Simulation summary

According to r2SCAN, orthorhombic ThMnCoGa2 in Imm2 has an enthalpy of formation of -0.38 eV atom⁻¹. According to r2SCAN, K2BeC4 in I-42d has an ε∞ (r2SCAN) of 3.02. At the LDA level, cubic LiCa2Zn in Fm-3m shows a calculated density of 2.61 g/cc and an electronic density of states at the Fermi level N(EF) of 0.92 per eV per atom. According to r2SCAN, cubic Ag3SbS4 in P-43m has a volume per atom of 24.2 Å3/atom. At the PBE0 level, layered perovskite Rb2MgF4 shows an enthalpy of formation of -3.22 eV atom⁻¹. According to r2SCAN, Ca2Zr3O8 in P21 has an enthalpy of formation of -3.59 eV atom⁻¹. At the r2SCAN+rVV10 level, hexagonal K3Sb in P63/mmc shows a magnetic moment of 0.00 μ_B/atom. At the r2SCAN+U level, monoclinic Fe(SeO4)F in C2/c shows an enthalpy of formation of -1.34 eV atom⁻¹.